First-principles data

* S vacancy near the interface of amorphous SiO2 on single-layer MoS2, in monolayer MoS2, 1.5 Å from interface 1, coordinated by 3 Mo: r²SCAN+rVV10 (remark: one site in one model; a broken-symmetry spin state; the same calculation in HSE06 missed its lab check) (0/-1) charge transition level above the VBM of monolayer MoS2 1.33 eV